First-principles data

formula	space group	method	calculated energy band gap [eV]
tetragonal BiNiO2S	P4mm	HSEsol	0.0
Nb3C2	P63/mmc	LAK	0.0